First-principles data

| compound | functional | shortest interatomic distance to Ir at the top of the lowest hopping barrier [Å] | transition-state height above the clean surface's topmost atom, for the lowest-barrier hop [Å] | Bader charge at the saddle point of the lowest-barrier hop [e] | absolute Hirshfeld spin moment of the adatom at the saddle point of the easiest hop [μB] |
|---|---|---|---|---|---|
| Si adatom on Ir(100) | r2SCAN+rVV10 | 2.31 | 1.90 | 1.04 | 0.00 |